DFT results

N-substituted ZnSe (F-43m, 3.12% N occupancy on the Se site, 6.9×10²⁰ cm⁻³) (periodic neutral impurities, r2SCAN lattice of the undoped host, spin-orbit coupling neglected) was studied in TASK on r2SCAN geometries (remark: not checked against measurements), where its shift of the valence band edge on doping (aligned at the host's cores) equals 0.020 eV, its spectral weight kept by the valence band edge equals 96 %, its share of the valence band edge on N equals 3.1 %, its shift of the conduction band edge on doping (aligned at the host's cores) equals -0.168 eV, its spectral weight kept by the conduction band edge equals 92 % and its share of the conduction band edge on N equals 3.2 %.
Within ωB97M-V//r2SCAN+rVV10, the reaction O-SnBr3* + H2O → O-SnBr2(OH)* + HBr (co-reactant's ligand exchange; following O-H* + SnBr4 → O-SnBr3* + HBr; the grafted Sn is bonded to one O and two OH of the surface) on β-phase Ga₂O₃(010) surface after hydroxylation, with areal densities of 5.8 nm⁻² for terminal OH and 5.8 nm⁻² for bridging OH (1.37 nm² surface cell) (remark: not checked against measurements) is found to have an adsorption energy before reaction (negative if bound) of -0.93 eV, a reaction energy (from the separated reactants to the separated products) of 0.79 eV and a reaction energy (from the separated reactants to the separated products, at the best site found) of 0.44 eV.
An In atom (bonded to 6 O; 3.65 Å from the defect) at an O vacancy holding two H (charge 0; as two H on metals; the missing O was bonded to 3 In; nearest metals In at 1.8 Å, In at 2.3 Å, In at 2.4 Å, In at 3.1 Å and In at 3.3 Å) in indium zinc oxide (amorphous, 5 In per 1 Zn) was studied in r2SCAN meta-GGA (remark: such values missed their lab check, which had only other elements; a learned potential made the glass), where its quadrupole coupling C_Q of ¹¹⁵In equals 196 MHz and its field-gradient asymmetry η equals 0.63.
Within HISS, a vacancy–Si defect pair (v_N–Si_Al) in AlN (M_tot = 1 μ_B at q = +1, M_tot = 0 μ_B at q = 0) (remark: this method missed its lab check) is found to have a transition level above valence band (+1/0) of 4.31 eV and a transition level below conduction band (+1/0) of 2.30 eV.